First-principles data

polar orthorhombic (Pca21) HfO2 with Sc on 6.25% of the cation sites and compensating vacancies on 1.56% of the O sites, (001) film at -1% biaxial strain, one quasi-random Hf30Sc2O63 cell, uniform polarization reversal through the tetragonal structure by r2SCAN+rVV10 -> transition-state cell volume normalized per cation site 32.65 Å3, computed VBM–CBM gap (at the transition state) 4.5 eV
parallel bilayer of GaSe-type InS on ZrSe2 sliding from AbC AbbA to AbC BccB stacking, stacking sequence read from the bottom up, capital letters denote anions, lattice-matched by strain by DFT-LDA (remark: not checked against measurements) -> peak interlayer shear stress (out of AbC AbbA stacking) 537 MPa
CH2C(O)CCHC* dissociation to CHC(O)CCHC* + H* at the (100) surface of iridium by harmonic transition-state theory on rev-vdW-DF2 (remark: this method missed its lab check on barriers) -> lg(k_fwd/s⁻¹) at 200 °C 10.9, lg(k_fwd/s⁻¹) at 300 °C 11.4, lg(k_fwd/s⁻¹) at 400 °C 11.8, 300 °C reverse rate constant per site at unit coverages, log10(k/s⁻¹) 6.4
gas-phase conversion of the N,N'-dimethylacetamidinate complex Rh(Me-amd)(CO)2 to RhH(Me-amd)(PH2)(CO)2 by oxidative addition of PH3, Me-amd: N,N'-dimethylacetamidinate by ωB97X-D3(BJ) -> distance in the product between the formerly bonded P and H atoms 2.74 Å, Mayer bond order of the broken P-H bond in the product 0.04, length of the newly formed Rh–P bond in the product 2.36 Å, Mayer bond order of the new Rh-P bond in the product 0.92, length of the newly formed Rh–H bond in the product 1.56 Å, Mayer bond order of the new Rh-H bond in the product 0.86
breaking of the Si-N bond of the SiN_x model cluster Si(NH2)2(OH)-NH2 by the H3PO4/H3O⁺ pair in water, 3 extra explicit H2O, [preassociated etchant] = 1 M, associative mechanism by LC-ωPBE-D3(BJ)/SMD//B3LYP-D4 (remark: this method missed its lab check; in ωB97M-V/SMD it lies below a neighboring minimum, so is no barrier from that side) -> ΔG‡ of TS4 (H transfer) measured from the separated reactants at 25 °C -140.0 kJ mol⁻¹
monoclinic HfO2, nearest-neighbor Ta_{Hf}–Al_{Hf} pair, charge -1, spin 1/2, about C1 symmetry, nucleus: Hf with 7 O at 2.03 to 2.25 Å, 3.38 Å from the atom with the most spin by HSE06 hybrid DFT (remark: hardly checked against measurements for such a metal; the isotropic part lacks core polarization) -> smallest-magnitude principal value of the ¹⁷⁷Hf hyperfine tensor 22.7 MHz, ¹⁷⁷Hf principal hyperfine coupling constant (middle by magnitude) 23.8 MHz, ¹⁷⁷Hf A-tensor eigenvalue of largest magnitude 24.5 MHz
Si(111) surface, reconstructed (2×2) with adatoms and rest atoms and initially bare, after adsorbing 3.9 HF per square nanometre, 1.53 nm² surface cell by rev-vdW-DF2//r2SCAN+rVV10 (remark: a rebuilt layer, which a real surface needn't reach; r2SCAN+rVV10 missed its lab check on level shifts) -> ΔV_vac relative to the unmodified surface, referenced to the bulk-like potential in the slab interior 0.55 eV
monoclinic ZrO2, Mo_{Zr} defect by DD-RSH-CAM (remark: this charge state isn't settled) -> nearest-neighbour Mo–O distance, charge state +2 1.78 Å, off-center displacement of Mo (charge state +2) 0.08 Å, nearest-neighbour Mo–O distance, charge state +1 1.87 Å, off-center displacement of Mo (charge state +1) 0.07 Å, nearest-neighbour Mo–O distance, charge state 0 2.01 Å, off-center displacement of Mo (charge state 0) 0.04 Å